Compound  Symmetry  Case  Functional  Remark  Result  measured
rhombohedral bismuth iron oxide  -  ε_biax = +1.5% in the (0001) plane  TPSS  -  direction-averaged hole mass mh (harmonic mean) 3.410 m0; maximum local spin moment 3.762 μ_B  unstrained BiFeO3 (R3c): ordered moment 3.75 μB (for Fe)
Sc3Ge2N3O4  I-4m2  -  PBEsol  -  direction-averaged hole mass mh (harmonic mean) 1.085 m0  -
ordered Ga0.5Al0.5N  P3m1, no. 156  -  PBEsol  -  direction-averaged hole mass mh (harmonic mean) 0.672 m0  -
Ag3PS4  I-42m  -  PBE  doubtful  direction-averaged hole mass mh (harmonic mean) 0.774 m0  -
Pb2SnTiO6  P4mm, no. 99  -  PBEsol  -  direction-averaged hole mass mh (harmonic mean) 0.658 m0  -
Ba2TiPbO6  Amm2, no. 38  (001) plane strained biaxially by +3%, remaining dimensions unchanged  r2SCAN  doubtful  direction-averaged hole mass mh (harmonic mean) 1.360 m0; strain energy per atom 23.10 meV/atom  -
ordered Hg0.2Zn0.8Se0.8Te0.2  Imm2, no. 44  (001) plane strained biaxially by +2.4%, remaining dimensions unchanged  r2SCAN  -  direction-averaged hole mass mh (harmonic mean) 0.199 m0  -
pyrochlore bismuth tin oxide  Fd-3m, no. 227  -  PBE+D3  -  direction-averaged hole mass mh (harmonic mean) 3.374 m0  -
hexagonal lanthanum(III) oxide  P-3m1, no. 164  uniaxial strain ε = +2% along [0001]  r²SCAN+D3(BJ)  doubtful  direction-averaged hole mass mh (harmonic mean) 1.786 m0  -
GeSi2N4  P21/m  +2% biaxial strain in the (001) plane  LDA  -  direction-averaged hole mass mh (harmonic mean) 1.068 m0; strain energy per atom 11.20 meV/atom; average of the two in-plane principal stresses (tension taken as positive) 8.172 GPa  -
Ta3VO10  Pm, no. 6  ε_biax = -1% in the (001) plane  PBE  -  direction-averaged hole mass mh (harmonic mean) 2.517 m0; strain energy per atom 2.457 meV/atom; average of the two in-plane principal stresses (tension taken as positive) -2.680 GPa  -
beta-disodium disulfide  -  ε_biax = -1.5% in the (11-20) plane  PBE  -  direction-averaged hole mass mh (harmonic mean) 0.919 m0  -